{"formula": "trigonal ordered NbWS3.5Se0.5", "sg": "P3m1", "case": "+1.5% uniaxial deformation along [1-100]", "xc": "PBE+D3(BJ)", "mean lateral strain ε_lat [%]": -0.268}
{"formula": "rhombohedral VWCN", "sg": "R3m", "case": "+2% uniaxial deformation along [0001]", "xc": "r2SCAN meta-GGA", "mean lateral strain ε_lat [%]": -0.448}
{"formula": "CaPbTi2O6", "sg": "P4mm", "case": "-2.4% uniaxial strain along [110]", "xc": "GGA-PBEsol", "mean lateral strain ε_lat [%]": 1.814}
{"formula": "tetragonal intermetallic Ba3Sn2", "sg": "P4_32_12", "case": "-0.5% uniaxial deformation along [001]", "xc": "r2SCAN meta-GGA", "mean lateral strain ε_lat [%]": 0.139}
{"formula": "rhombohedral calcium gallium arsenide (CaGa2As2)", "sg": "R-3m", "case": "-2% uniaxial deformation along [11-20]", "xc": "GGA-PBE", "mean lateral strain ε_lat [%]": 0.456}
{"formula": "hexagonal copper zinc germanide (Cu6ZnGe)", "sg": "P-6m2", "case": "-1% uniaxial deformation along [0001]", "xc": "GGA-PBEsol", "mean lateral strain ε_lat [%]": 0.276}
{"formula": "trigonal intermetallic CoAg2Al", "sg": "P3m1", "case": "-0.75% uniaxial deformation along [11-20]", "xc": "GGA-PBEsol", "mean lateral strain ε_lat [%]": 0.249}
{"formula": "tetragonal intermetallic NiAgCu2", "sg": "I-4m2", "case": "-2.4% uniaxial deformation along [110]", "xc": "r2SCAN meta-GGA", "mean lateral strain ε_lat [%]": 0.832}
{"formula": "tetragonal aluminum zirconium niobium oxide (AlZr2NbO8)", "sg": "I-4", "case": "-3% uniaxial deformation along [001]", "xc": "r2SCAN meta-GGA", "mean lateral strain ε_lat [%]": 0.608}
{"formula": "rhombohedral Mo2N (dimolybdenum nitride)", "sg": "R-3m", "case": "+0.75% uniaxial deformation along [0001]", "xc": "GGA-PBEsol", "mean lateral strain ε_lat [%]": -0.236}
{"formula": "Ga3AsSb2", "sg": "I-4m2", "case": "-2.4% uniaxial strain along [001]", "xc": "GGA-PBEsol", "mean lateral strain ε_lat [%]": 0.811}
{"formula": "tetragonal intermetallic CoAl4", "sg": "I4/m", "case": "+1.6% uniaxial deformation along [001]", "xc": "GGA-PBEsol", "mean lateral strain ε_lat [%]": -0.458}
{"formula": "trigonal ordered ZnS0.5Te0.5", "sg": "P3m1", "case": "-2.25% uniaxial deformation along [1-100]", "xc": "GGA-PBEsol", "mean lateral strain ε_lat [%]": 0.659}
{"formula": "rhombohedral Hf4ZrCN4", "sg": "R3m", "case": "-1.2% uniaxial deformation along [1-100]", "xc": "GGA-PBE", "mean lateral strain ε_lat [%]": 0.323}
{"formula": "tetragonal intermetallic BaHfZn2", "sg": "P4/mmm", "case": "+2% uniaxial deformation along [110]", "xc": "GGA-PBEsol", "mean lateral strain ε_lat [%]": -0.324}
{"formula": "trigonal ordered Ge0.5SiSn0.5C", "sg": "P3m1", "case": "-0.8% uniaxial deformation along [11-20]", "xc": "GGA-PBEsol", "mean lateral strain ε_lat [%]": 0.189}